With PBEsol, we obtain for Si substituting for C (next to 4 Mo and 2 W) in WMoC2 (Imm2) (1 in 16) a mean density of states in a window of roughly ±0.4 eV centred on EF of 0.226 states/eV per atom.

With rMS-RPBEl, we obtain for a (11-20) slab of scandium monoselenide (No. 187) (film thickness 12.6 Å) an electron work function of 3.0 eV.